DFT results

## Ga5O12RhSc2 (P-1, #2), carriers: electrons
DFT-HSE06 results
electron mass in HSE06, in the lightest direction: 0.59 mₑ
assured density-of-states mass of the electrons in HSE06: 1.79 mₑ
complexity factor of the electrons in HSE06: 2.1
assured complexity factor of the electrons in HSE06: 2.1
least vertical distance from the electrons' band to the next, near its edge, in HSE06: 0.27 eV
least vertical distance from the electrons' band to the next, near its edge, in HSE06, up to 5 eV: 0.27 eV

## FGaH2O2 (P-1, #2), carriers: electrons
DFT-HSE06 results
electron mass in HSE06, in the lightest direction: 0.41 mₑ
electron mass in HSE06, in the heaviest direction: 0.44 mₑ
assured density-of-states mass of the electrons in HSE06: 0.42 mₑ
complexity factor of the electrons in HSE06: 1
assured complexity factor of the electrons in HSE06: 1
least vertical distance from the electrons' band to the next, near its edge, in HSE06, up to 5 eV: 4.39 eV

## In2Hf3O9 (C2), carriers: electrons
DFT-HSE06 results
electron mass in HSE06, in the lightest direction: 0.37 mₑ
electron mass in HSE06, in the heaviest direction: 0.60 mₑ
assured density-of-states mass of the electrons in HSE06: 0.45 mₑ
complexity factor of the electrons in HSE06: 1
assured complexity factor of the electrons in HSE06: 1
least vertical distance from the electrons' band to the next, near its edge, in HSE06: 1.71 eV

## BaTa2Se4 (Pbcm), carriers: electrons
DFT-HSE06 results
electron mass in HSE06, in the lightest direction: 0.54 mₑ
electron mass in HSE06, in the heaviest direction: 2.95 mₑ
assured density-of-states mass of the electrons in HSE06: 1.75 mₑ
complexity factor of the electrons in HSE06: 5.1
assured complexity factor of the electrons in HSE06: 2.8
least vertical distance from the electrons' band to the next, near its edge, in HSE06: 0.00 eV

## π-BO3Y, carriers: electrons
DFT-HSE06 results
electron mass in HSE06, in the lightest direction: 1.27 mₑ
electron mass in HSE06, in the heaviest direction: 3.16 mₑ
assured density-of-states mass of the electrons in HSE06: 1.92 mₑ
complexity factor of the electrons in HSE06: 1.7
assured complexity factor of the electrons in HSE06: 1.1
least vertical distance from the electrons' band to the next, near its edge, in HSE06: 0.11 eV

## Ba5(AsO4)3F (P63/m), carriers: electrons
DFT-HSE06 results
electron mass in HSE06, in the lightest direction: 0.45 mₑ
electron mass in HSE06, in the heaviest direction: 0.45 mₑ
assured density-of-states mass of the electrons in HSE06: 0.44 mₑ
complexity factor of the electrons in HSE06: 1
assured complexity factor of the electrons in HSE06: 1
least vertical distance from the electrons' band to the next, near its edge, in HSE06: 1.31 eV

## Ga4Ge3O12 (C2/m), carriers: electrons
DFT-HSE06 results
electron mass in HSE06, in the lightest direction: 0.26 mₑ
electron mass in HSE06, in the heaviest direction: 0.32 mₑ
assured density-of-states mass of the electrons in HSE06: 0.28 mₑ
complexity factor of the electrons in HSE06: 1
assured complexity factor of the electrons in HSE06: 1
least vertical distance from the electrons' band to the next, near its edge, in HSE06: 2.25 eV

## BaGeO5Si (P2_1/c, #14), carriers: electrons
DFT-HSE06 results
electron mass in HSE06, in the lightest direction: 0.47 mₑ
electron mass in HSE06, in the heaviest direction: 0.51 mₑ
assured density-of-states mass of the electrons in HSE06: 0.48 mₑ
complexity factor of the electrons in HSE06: 1
assured complexity factor of the electrons in HSE06: 1
least vertical distance from the electrons' band to the next, near its edge, in HSE06: 0.70 eV

## Al2Ge2O7 (C2/c, #15), carriers: electrons
DFT-HSE06 results
electron mass in HSE06, in the lightest direction: 0.38 mₑ
electron mass in HSE06, in the heaviest direction: 0.42 mₑ
assured density-of-states mass of the electrons in HSE06: 0.40 mₑ
complexity factor of the electrons in HSE06: 1
assured complexity factor of the electrons in HSE06: 1
least vertical distance from the electrons' band to the next, near its edge, in HSE06: 1.97 eV

## Ga5IrSi3O15 (P21/m), carriers: both
DFT-HSE06 results
electron mass in HSE06, in the lightest direction: 0.36 mₑ
electron mass in HSE06, in the heaviest direction: 0.44 mₑ
assured density-of-states mass of the electrons in HSE06: 0.40 mₑ
complexity factor of the electrons in HSE06: 1
assured complexity factor of the electrons in HSE06: 1
least vertical distance from the electrons' band to the next, near its edge, in HSE06: 0.84 eV

## Ge5O14Tl8 (R-3c, #167), carriers: electrons
DFT-HSE06 results
electron mass in HSE06, in the lightest direction: 0.80 mₑ
electron mass in HSE06, in the heaviest direction: 0.87 mₑ
assured density-of-states mass of the electrons in HSE06: 1.96 mₑ
complexity factor of the electrons in HSE06: 3.5
assured complexity factor of the electrons in HSE06: 3.5
least vertical distance from the electrons' band to the next, near its edge, in HSE06: 0.38 eV

## MgCdBe2S4 (P21), carriers: electrons
DFT-HSE06 results
electron mass in HSE06, in the lightest direction: 0.29 mₑ
electron mass in HSE06, in the heaviest direction: 0.45 mₑ
assured density-of-states mass of the electrons in HSE06: 0.35 mₑ
complexity factor of the electrons in HSE06: 0.9
assured complexity factor of the electrons in HSE06: 0.9
least vertical distance from the electrons' band to the next, near its edge, in HSE06: 0.42 eV

## Be3Ge2N10Si3Zn2 (Pmc2_1, #26), carriers: electrons
DFT-HSE06 results
electron mass in HSE06, in the lightest direction: 0.35 mₑ
electron mass in HSE06, in the heaviest direction: 0.74 mₑ
density-of-states mass of the electrons in HSE06: 0.41 mₑ
assured density-of-states mass of the electrons in HSE06: 0.41 mₑ
complexity factor of the electrons in HSE06: 0.9
assured complexity factor of the electrons in HSE06: 0.9

## calcite-type BInO3, carriers: electrons
DFT-HSE06 results
electron mass in HSE06, in the lightest direction: 0.40 mₑ
electron mass in HSE06, in the heaviest direction: 0.64 mₑ
assured density-of-states mass of the electrons in HSE06: 0.46 mₑ
complexity factor of the electrons in HSE06: 1
assured complexity factor of the electrons in HSE06: 1
least vertical distance from the electrons' band to the next, near its edge, in HSE06, up to 5 eV: 3.44 eV

## Be2CdO4Zn (Pc, #7), carriers: electrons
DFT-HSE06 results
electron mass in HSE06, in the lightest direction: 0.35 mₑ
electron mass in HSE06, in the heaviest direction: 0.41 mₑ
assured density-of-states mass of the electrons in HSE06: 0.37 mₑ
complexity factor of the electrons in HSE06: 1
assured complexity factor of the electrons in HSE06: 1
least vertical distance from the electrons' band to the next, near its edge, in HSE06, up to 5 eV: 3.30 eV

## Ga4O9Sc2 (C2/m, #12), carriers: electrons
DFT-HSE06 results
electron mass in HSE06, in the lightest direction: 0.34 mₑ
electron mass in HSE06, in the heaviest direction: 0.79 mₑ
assured density-of-states mass of the electrons in HSE06: 0.42 mₑ
complexity factor of the electrons in HSE06: 1
assured complexity factor of the electrons in HSE06: 1
least vertical distance from the electrons' band to the next, near its edge, in HSE06: 0.63 eV